We ran DFT (PBEsol) on Sc₂Ni₂SnTe (space group R3m, no. 160) (remark: doubtful: the gap is so narrow that the bands may be inverted) and found that its reciprocal of the direction-averaged inverse hole effective mass is 0.425 m0.